Calculated properties

monoclinic Sc3Mg4Si8O24 (space group P2, No. 3) by r²SCAN -> mean Bader basin volume (Mg) 5.0 Å³, mean Bader basin volume (Sc) 9.0 Å³, mean Bader basin volume (Si) 2.8 Å³, mean Bader basin volume (O) 15.7 Å³
cubic GaPdBa (space group P2_13, No. 198) by r²SCAN -> quadrupole coupling size (Pd) 175 MHz, highest NQR line (Pd) 52.4 MHz, field gradient Vzz (Ga) 9.60 ×10²¹ V/m², field gradient's asymmetry (Ga) 0.00, quadrupole coupling size (Ga) 39.7 MHz, highest NQR line (Ga) 19.8 MHz
rock-salt MnO (space group Fm-3m, No. 225) by r2SCAN + SOC -> magnetic anisotropy constant -1.95 MJ/m³, magnetic anisotropy energy -0.27 meV per magnetic atom
rhombohedral Ba2TeS (space group R-3m, No. 166) by r2SCAN+rVV10 -> electron density of states mass 1.0 m_e, effective density of conduction states at 300 K 2.6e+19 per cm³, distance to the next conduction band 2.57 eV, hole mass 0.83 m_e, hole density of states mass 1.4 m_e, effective density of valence states at 300 K 4.3e+19 per cm³
trigonal Bi2Au2SrBa (space group P-3m1, No. 164) by r2SCAN+rVV10 -> electrons per atom (filled shells, Bi 6p) 4.4, band centre from the Fermi level (filled shells, Bi 6p) -2.67 eV
trigonal Al2Pd2Mg (space group P-3m1, No. 164) by r²SCAN -> mean interband ε2 from 800 to 2500 nm 17
orthorhombic Ti2Sr2O5 (space group Pbam, No. 55) by r2SCAN+U -> formation energy -3.16 eV/atom
monoclinic Pt4La3Ge6 (space group P2_1/m, No. 11) by r²SCAN -> plasma frequency 3.47 eV, rms Fermi velocity 4.94 ×10⁵ m/s, resistivity times mean free path 21.7 ×10⁻¹⁶ Ω m², lowest plasma frequency 2.15 eV, highest plasma frequency 4.63 eV, resistivity times mean free path along best axis 12.7 ×10⁻¹⁶ Ω m²
tetragonal Ga3Nb2 (space group P4/m, No. 83) by r²SCAN -> mean Bader charge (Nb) 0.69 e, mean Bader charge (Ga) -0.46 e
triclinic C7H13EuN2O12 (space group P-1, No. 2) by r2SCAN+rVV10 -> mean Bader charge (N) -1.28 e, mean Bader charge (H) 0.59 e, mean Bader charge (Eu) 2.27 e, mean Bader charge (C) 1.10 e, mean Bader charge (O) -1.26 e
Y2NiPt3Ge4 (space group P-4m2) by r²SCAN -> permittivity at 633 nm (ε1) -5.4, permittivity at 633 nm (ε2) 15
orthorhombic InNiLa (space group Pnma, No. 62) by r²SCAN -> mean Bader charge (La) 1.26 e, mean Bader charge (Ni) -0.92 e, mean Bader charge (In) -0.35 e
tetragonal InAu5Y4 (space group P4/mmm, No. 123) by r²SCAN -> nearest neighbours (Y–Au) 3.01 Å, nearest neighbours (Au–In) 3.07 Å
hexagonal Cu3Pt2Ba (space group P6/mmm, No. 191) by r²SCAN -> mean Bader charge (Ba) 1.27 e, mean Bader charge (Pt) -0.79 e, mean Bader charge (Cu) 0.11 e
CeCdPN (space group R-3m) by r²SCAN -> electron effective mass 3.50 m_e
trigonal UKCsF6 (space group P312, No. 149) by r2SCAN+U -> volume 24.9 Å³/atom